Relaxed structures from a DFT study of Mg on Al's site at the P core of the 30° Shockley partial in AlP (F-43m)

They can include metastable forms and reference structures, such as a clean host or a free molecule. Learned potentials proposed many of the starting structures, and made any amorphous part.

The defect in the dipole's cell (Al287MgP288, charge +1), relaxed in r2SCAN:
576
Lattice="20.7067 -18.9869 0.9243 19.6401 18.9869 -0.847 0 0 15.4947" pbc="T T T"
P 12.067 9.077 -0.36
Al 14.318 9.859 -0.25
Al 27.741 9.874 -0.307
P 16.603 5.923 -0.198
P 23.321 5.914 -0.165
Al 18.842 6.703 -0.166
Al 25.544 6.71 -0.218
P 18.816 9.071 -0.184
P 25.52 9.071 -0.228
Al 21.052 9.856 -0.178
P 14.344 12.241 -0.234
Al 16.597 13.023 -0.16
Al 23.283 13.01 -0.178
P 21.16 2.753 -0.082
Al 23.38 3.549 -0.103
Al 16.668 3.556 -0.13
P 21.051 12.222 -0.149
P 16.658 15.399 -0.081
P 23.298 15.369 -0.108
Al 18.915 16.204 -0.054
Al 14.713 0.405 0.024
Al 21.28 0.386 0.039
P 12.565 -0.441 0.093
Al 25.944 -2.773 0.232
Al 12.551 -2.814 0.255
P 28.293 -6.71 0.376
Al 10.364 -6.09 0.428
P 10.404 -3.778 0.421
P 30.557 -3.481 0.375
Al 30.537 -5.89 0.464
P 8.103 -6.765 0.567
Al 5.875 -2.812 0.649
P 5.908 -0.482 0.733
Al 32.832 -2.76 0.771
Al 3.801 0.397 0.901
P 39.79 -0.407 1.011
P 33.031 -0.382 1.12
Al 37.58 0.399 1.061
P 4.111 2.764 1.169
Al 6.397 3.547 1.275
P 6.421 5.93 1.328
Al 33.345 3.641 1.401
P 33.36 5.99 1.445
P 9.31 -0.617 1.51
Al 8.684 6.68 1.508
P 11.033 2.713 1.621
P 31.108 2.935 1.596
Al 28.881 6.767 1.599
P 28.874 9.117 1.612
Al 10.943 9.888 1.555
Al 13.263 3.544 1.723
P 13.22 5.92 1.651
P 26.673 5.932 1.713
Al 15.464 6.704 1.725
P 15.451 9.08 1.698
Al 24.404 9.863 1.717
P 24.402 12.227 1.743
P 17.799 2.76 1.83
P 24.507 2.756 1.839
Al 20.03 3.547 1.844
Al 26.712 3.569 1.775
P 19.968 5.915 1.78
Al 22.199 6.704 1.771
P 22.174 9.071 1.756
Al 17.695 9.862 1.75
P 17.71 12.237 1.779
Al 19.953 13.028 1.797
P 29.049 -0.411 1.948
Al 11.367 0.366 1.94
P 20.003 15.4 1.876
Al 22.247 16.207 1.857
P 15.727 -0.396 2.025
P 22.426 -0.409 1.981
Al 17.945 0.395 1.986
Al 24.64 0.391 1.96
Al 31.108 0.649 1.974
P 18.094 -16.215 2.111
Al 20.338 -15.418 2.083
P 20.329 -3.56 2.105
Al 15.848 -2.764 2.127
Al 22.56 -2.776 2.114
P 20.396 -13.045 2.163
Al 22.644 -12.261 2.178
Al 15.954 -12.225 2.216
P 15.947 -9.863 2.241
P 22.659 -9.884 2.203
Al 18.181 -9.08 2.2
Al 24.904 -9.1 2.249
P 18.154 -6.713 2.183
P 24.895 -6.722 2.221
Al 20.388 -5.93 2.172
P 13.632 -3.567 2.218
P 27.101 -3.558 2.204
Al 13.674 -5.935 2.258
Al 27.138 -5.938 2.29
Al 9.23 -2.88 2.253
Al 29.343 -2.765 2.256
P 29.41 -9.911 2.385
Al 11.472 -9.101 2.369
P 11.457 -6.747 2.397
P 31.669 -6.702 2.429
Al 6.985 -5.955 2.514
Al 33.93 -5.951 2.619
P 6.996 -3.598 2.562
Mg 7.253 0.402 2.648
P 33.983 -3.569 2.695
Al 36.258 -2.792 2.788
P 2.75 -0.406 2.863
Al 0.545 0.399 2.907
P 36.46 -0.419 2.981
Al 34.274 0.398 3.045
P 7.57 2.826 3.212
P 34.408 2.772 3.299
Al 32.248 6.76 3.402
Al 9.819 3.497 3.488
Al 29.998 3.702 3.548
P 9.843 5.891 3.471
P 30 6.035 3.53
P 12.076 9.093 3.514
Al 12.076 6.706 3.567
P 25.528 9.083 3.644
Al 14.323 9.87 3.625
Al 27.753 9.889 3.561
P 14.343 12.251 3.644
P 14.406 2.755 3.699
P 27.838 2.773 3.708
Al 16.652 3.542 3.748
P 16.596 5.914 3.677
P 23.328 5.918 3.707
Al 18.836 6.701 3.709
Al 25.55 6.72 3.654
P 18.817 9.072 3.69
Al 21.055 9.862 3.695
P 21.066 12.233 3.724
Al 16.595 13.026 3.717
Al 23.301 13.03 3.694
P 21.165 2.755 3.79
Al 23.383 3.552 3.769
P 16.646 15.401 3.802
P 23.351 15.398 3.768
Al 18.9 16.203 3.823
P 19.094 -0.404 3.917
P 25.739 -0.414 3.927
Al 14.53 0.394 3.926
Al 21.307 0.39 3.908
Al 27.929 0.402 3.877
P 21.437 -16.214 4.013
Al 23.699 -15.429 4.031
Al 19.203 -2.772 4.033
P 12.274 -0.405 4.03
Al 17.001 -15.41 4.063
P 17.048 -13.038 4.138
P 23.758 -13.05 4.116
Al 19.287 -12.248 4.106
P 19.295 -9.876 4.134
Al 21.535 -9.093 4.136
P 21.515 -6.72 4.116
Al 17.035 -5.929 4.122
Al 23.755 -5.94 4.144
P 16.981 -3.562 4.058
P 23.7 -3.567 4.072
Al 12.483 -2.768 4.137
Al 25.935 -2.779 4.111
Al 26.01 -12.262 4.185
P 26.035 -9.879 4.199
Al 14.833 -9.083 4.189
P 14.809 -6.721 4.178
P 28.296 -6.706 4.25
P 30.568 -3.481 4.246
P 12.607 -9.88 4.274
Al 28.286 -9.1 4.3
Al 10.304 -5.904 4.314
Al 30.542 -5.891 4.337
P 10.249 -3.503 4.312
P 8.097 -6.738 4.435
Al 5.947 -2.77 4.562
Al 32.855 -2.78 4.629
P 6.142 -0.43 4.742
Al 3.945 0.387 4.797
P 39.745 -0.408 4.896
P 33.144 -0.418 4.973
Al 37.543 0.402 4.952
Al 31.084 0.65 4.96
P 4.124 2.768 5.036
Al 6.395 3.573 5.101
P 6.423 5.948 5.215
Al 33.358 3.639 5.258
P 33.365 5.989 5.32
P 31.131 2.918 5.448
Al 8.687 6.688 5.372
Al 10.944 9.892 5.429
P 10.986 2.695 5.511
P 13.208 5.902 5.529
Al 28.878 6.773 5.484
P 28.873 9.122 5.486
Al 13.241 3.52 5.609
Al 26.707 3.572 5.635
P 26.671 5.935 5.585
Al 15.456 6.694 5.601
Al 22.199 6.702 5.643
P 15.448 9.072 5.571
P 22.171 9.069 5.629
Al 17.693 9.858 5.623
Al 24.402 9.857 5.59
P 24.394 12.219 5.621
P 17.803 2.759 5.699
P 24.503 2.756 5.713
Al 20.033 3.547 5.715
P 19.968 5.914 5.652
P 17.712 12.232 5.65
Al 19.954 13.026 5.667
P 20.004 15.399 5.742
Al 22.244 16.212 5.716
P 15.739 -0.405 5.832
P 29.153 -0.375 5.806
Al 17.953 0.394 5.825
P 22.416 -0.41 5.867
Al 24.626 0.391 5.851
P 18.084 -16.213 5.988
Al 20.33 -15.415 5.956
P 20.393 -13.042 6.036
Al 22.64 -12.253 6.049
Al 20.388 -5.932 6.048
P 13.635 -3.578 6.047
P 20.328 -3.562 5.984
Al 15.85 -2.771 5.981
Al 22.558 -2.778 5.991
Al 11.22 0.379 6.048
Al 15.957 -12.225 6.089
P 15.948 -9.862 6.119
P 22.659 -9.877 6.076
Al 18.183 -9.081 6.076
Al 24.905 -9.094 6.125
P 18.154 -6.713 6.062
P 24.899 -6.715 6.095
Al 13.68 -5.944 6.114
P 27.116 -3.546 6.075
Al 29.36 -2.739 6.12
Al 11.471 -9.104 6.207
P 11.458 -6.749 6.197
Al 27.145 -5.93 6.164
P 29.412 -9.905 6.26
P 31.668 -6.698 6.306
Al 6.982 -5.992 6.399
Al 9.19 -2.885 6.383
Al 33.927 -5.943 6.499
P 6.977 -3.642 6.478
P 33.971 -3.557 6.585
Al 36.246 -2.781 6.67
P 2.735 -0.397 6.69
Al 7.073 0.404 6.736
Al 0.536 0.406 6.754
P 36.407 -0.404 6.877
Al 34.209 0.44 6.961
P 9.188 -0.578 7.076
P 7.496 2.747 7.064
P 34.397 2.796 7.181
P 9.81 5.866 7.345
Al 32.242 6.769 7.273
Al 9.791 3.471 7.373
Al 29.996 3.643 7.405
P 30.009 5.994 7.396
Al 12.058 6.686 7.44
P 12.067 9.078 7.387
Al 27.744 9.87 7.438
Al 25.544 6.71 7.529
P 25.521 9.071 7.519
Al 14.318 9.859 7.497
P 14.344 12.242 7.514
P 14.432 2.757 7.569
P 27.824 2.786 7.575
Al 23.38 3.549 7.644
Al 16.666 3.554 7.618
P 16.602 5.922 7.551
P 23.321 5.914 7.582
Al 18.841 6.704 7.582
P 18.817 9.074 7.564
Al 21.054 9.86 7.569
P 21.057 12.23 7.599
Al 16.597 13.023 7.588
Al 23.29 13.02 7.569
P 23.309 15.388 7.641
Al 27.985 0.434 7.712
P 21.16 2.753 7.665
P 16.656 15.4 7.668
Al 18.912 16.204 7.694
P 19.058 -0.402 7.793
P 25.786 -0.404 7.787
Al 14.689 0.401 7.777
Al 21.28 0.386 7.784
P 21.437 -16.209 7.882
Al 16.998 -15.407 7.942
Al 23.696 -15.418 7.889
P 16.964 -3.557 7.932
P 23.709 -3.562 7.944
Al 19.191 -2.77 7.906
P 12.527 -0.444 7.854
P 17.048 -13.037 8.013
P 23.755 -13.042 7.986
Al 19.288 -12.248 7.981
P 19.298 -9.876 8.009
Al 21.537 -9.092 8.011
P 21.52 -6.719 7.99
Al 17.026 -5.926 7.995
Al 23.759 -5.936 8.018
Al 12.554 -2.818 8.004
Al 25.945 -2.773 7.98
Al 26.006 -12.256 8.063
P 12.588 -9.859 8.144
P 26.032 -9.875 8.078
Al 14.823 -9.08 8.062
P 14.795 -6.715 8.053
P 28.294 -6.707 8.125
P 30.556 -3.48 8.123
Al 28.285 -9.101 8.175
Al 10.362 -6.075 8.18
Al 30.538 -5.888 8.213
P 10.396 -3.753 8.176
P 8.106 -6.769 8.312
Al 5.888 -2.796 8.423
Al 32.831 -2.759 8.518
P 5.923 -0.419 8.602
Al 3.768 0.422 8.676
P 39.779 -0.406 8.767
Al 37.572 0.401 8.812
P 33.029 -0.381 8.865
P 4.086 2.78 8.913
Al 6.367 3.545 8.988
Al 33.345 3.641 9.147
P 6.418 5.922 9.086
P 33.36 5.989 9.19
P 31.108 2.935 9.343
Al 8.681 6.676 9.253
Al 28.882 6.763 9.345
Al 10.94 9.883 9.303
P 9.25 -0.596 9.353
P 11.029 2.712 9.359
P 13.215 5.915 9.398
P 15.448 9.077 9.446
P 28.877 9.112 9.357
Al 13.267 3.541 9.471
Al 26.712 3.568 9.522
P 19.968 5.914 9.527
P 26.674 5.931 9.459
Al 15.461 6.702 9.474
Al 22.199 6.703 9.519
P 22.173 9.07 9.503
Al 17.694 9.861 9.498
Al 24.403 9.86 9.464
P 17.71 12.236 9.526
P 24.399 12.224 9.49
Al 19.953 13.027 9.545
P 17.8 2.759 9.576
P 24.507 2.755 9.586
Al 20.031 3.546 9.591
P 20.001 15.4 9.624
Al 22.243 16.205 9.606
P 22.427 -0.409 9.726
P 29.049 -0.411 9.696
Al 11.357 0.379 9.713
Al 17.946 0.394 9.729
Al 24.64 0.39 9.706
Al 31.107 0.649 9.72
Al 20.334 -15.415 9.831
P 15.728 -0.4 9.765
P 18.09 -16.214 9.861
P 20.393 -13.043 9.912
Al 22.639 -12.258 9.927
Al 18.182 -9.081 9.947
P 18.155 -6.714 9.929
Al 20.389 -5.931 9.918
P 20.33 -3.561 9.851
Al 15.854 -2.768 9.872
Al 22.56 -2.777 9.861
Al 15.954 -12.226 9.962
P 15.948 -9.864 9.987
P 22.657 -9.882 9.953
Al 24.901 -9.096 10.003
P 24.893 -6.719 9.972
Al 13.68 -5.942 10.003
Al 27.138 -5.938 10.04
P 13.639 -3.574 9.96
P 27.1 -3.558 9.953
Al 9.226 -2.903 10.031
Al 29.343 -2.765 10.004
P 29.408 -9.916 10.135
Al 11.474 -9.107 10.111
P 11.462 -6.753 10.136
P 31.667 -6.706 10.177
Al 6.987 -5.983 10.259
P 7.002 -3.624 10.308
Al 33.927 -5.953 10.367
P 33.98 -3.571 10.442
Al 7.242 0.389 10.386
Al 36.254 -2.793 10.536
P 2.734 -0.407 10.621
P 36.451 -0.419 10.729
Al 0.528 0.402 10.664
Al 34.267 0.398 10.793
P 7.545 2.713 10.912
P 34.406 2.773 11.047
Al 32.248 6.757 11.148
Al 9.828 3.452 11.238
P 9.819 5.851 11.217
Al 29.998 3.701 11.296
P 29.999 6.034 11.277
Al 12.062 6.682 11.315
P 12.066 9.074 11.262
Al 27.755 9.877 11.308
P 14.409 2.752 11.445
P 16.595 5.913 11.424
Al 25.55 6.717 11.4
P 18.818 9.073 11.437
P 25.528 9.079 11.391
Al 14.316 9.86 11.372
Al 21.056 9.863 11.443
P 14.337 12.243 11.391
Al 23.305 13.031 11.444
P 21.166 2.755 11.536
P 27.838 2.773 11.455
Al 16.655 3.542 11.495
Al 23.383 3.551 11.516
P 23.327 5.917 11.454
Al 18.836 6.701 11.457
P 21.068 12.236 11.471
Al 16.59 13.021 11.465
P 16.641 15.397 11.548
P 23.359 15.405 11.514
Al 27.928 0.402 11.624
Al 18.895 16.199 11.571
P 19.097 -0.405 11.659
P 25.738 -0.414 11.674
Al 14.546 0.39 11.67
Al 21.309 0.389 11.653
P 21.431 -16.212 11.764
Al 16.998 -15.408 11.813
Al 23.688 -15.423 11.784
P 16.984 -3.564 11.805
P 23.699 -3.565 11.82
Al 19.205 -2.772 11.78
P 12.295 -0.416 11.768
P 17.045 -13.037 11.886
P 23.752 -13.047 11.867
Al 26.006 -12.269 11.939
Al 19.284 -12.247 11.855
P 19.292 -9.875 11.883
P 26.033 -9.885 11.949
Al 14.834 -9.086 11.936
Al 21.532 -9.092 11.886
P 14.811 -6.724 11.925
P 21.513 -6.719 11.865
Al 17.037 -5.931 11.868
Al 23.752 -5.937 11.894
Al 12.497 -2.781 11.882
Al 25.934 -2.779 11.859
P 12.608 -9.884 12.018
Al 28.284 -9.105 12.05
P 28.294 -6.71 11.998
P 30.567 -3.483 11.994
Al 10.313 -5.929 12.058
Al 30.54 -5.894 12.086
P 10.269 -3.533 12.057
P 8.103 -6.753 12.179
Al 5.965 -2.795 12.292
Al 32.853 -2.782 12.377
P 6.226 -0.422 12.383
Al 3.962 0.382 12.523
P 39.729 -0.411 12.643
P 33.141 -0.419 12.723
Al 37.532 0.403 12.7
Al 31.083 0.65 12.708
P 4.124 2.755 12.78
Al 6.395 3.52 12.861
P 6.43 5.905 12.948
Al 33.357 3.64 13.007
P 33.363 5.99 13.069
Al 8.686 6.671 13.124
P 31.129 2.918 13.197
Al 28.878 6.771 13.233
P 28.873 9.119 13.237
Al 10.941 9.884 13.177
P 10.991 2.68 13.259
P 13.205 5.897 13.276
P 26.67 5.934 13.333
Al 15.454 6.692 13.347
P 15.445 9.069 13.318
Al 24.401 9.853 13.337
P 17.805 2.76 13.446
Al 13.245 3.517 13.355
Al 26.707 3.571 13.383
P 19.969 5.914 13.399
Al 22.199 6.701 13.39
P 22.171 9.067 13.375
Al 17.692 9.856 13.37
P 17.71 12.23 13.397
P 24.394 12.214 13.368
Al 19.953 13.024 13.414
P 24.503 2.756 13.46
Al 20.034 3.547 13.462
P 20.003 15.397 13.486
Al 22.245 16.209 13.465
P 15.756 -0.406 13.574
P 22.415 -0.409 13.615
P 29.151 -0.375 13.554
Al 17.964 0.394 13.569
Al 24.625 0.391 13.598
P 18.082 -16.213 13.737
Al 20.328 -15.414 13.71
P 20.327 -3.561 13.733
Al 15.854 -2.772 13.729
Al 22.557 -2.776 13.74
P 20.39 -13.041 13.785
Al 22.636 -12.254 13.803
Al 15.955 -12.224 13.838
P 22.657 -9.878 13.825
Al 18.181 -9.08 13.825
P 18.153 -6.712 13.811
P 24.898 -6.715 13.842
Al 20.387 -5.931 13.797
P 13.641 -3.582 13.796
P 27.115 -3.547 13.823
Al 11.252 0.36 13.782
P 15.947 -9.862 13.869
Al 24.903 -9.094 13.873
P 11.465 -6.764 13.942
Al 13.682 -5.947 13.861
Al 27.143 -5.93 13.912
Al 29.359 -2.74 13.868
P 29.41 -9.919 14.006
Al 11.474 -9.114 13.954
P 31.666 -6.705 14.052
Al 6.985 -6.003 14.139
Al 9.209 -2.916 14.116
Al 33.924 -5.947 14.246
P 6.987 -3.657 14.209
P 33.97 -3.561 14.332
Al 36.244 -2.783 14.417
P 2.739 -0.401 14.41
Al 0.54 0.404 14.485
Al 7.129 0.378 14.464
P 36.403 -0.406 14.627
Al 34.207 0.44 14.71
P 9.243 -0.613 14.759
P 7.511 2.727 14.82
P 34.397 2.797 14.929
Al 32.242 6.77 15.023
Al 9.803 3.46 15.131
P 9.813 5.858 15.095
P 30.009 5.995 15.146
Al 29.995 3.644 15.154
Al 12.058 6.684 15.19
P 14.436 2.76 15.316
P 27.824 2.786 15.323
P 19.058 -0.401 15.543
P 25.785 -0.404 15.535
Al 27.984 0.434 15.46
P 21.443 -16.212 15.628
Al 16.997 -15.406 15.691
Al 23.708 -15.431 15.653
P 23.758 -13.052 15.731
Al 19.286 -12.247 15.731
P 21.519 -6.718 15.738
Al 17.024 -5.924 15.745
P 16.963 -3.555 15.683
P 23.708 -3.562 15.692
Al 19.19 -2.768 15.655
P 17.047 -13.037 15.762
Al 26.011 -12.271 15.801
P 19.297 -9.876 15.757
P 26.034 -9.886 15.816
Al 14.822 -9.078 15.812
Al 21.536 -9.092 15.76
P 14.793 -6.712 15.805
Al 23.758 -5.936 15.765
P 12.587 -9.858 15.897
Al 28.285 -9.105 15.92
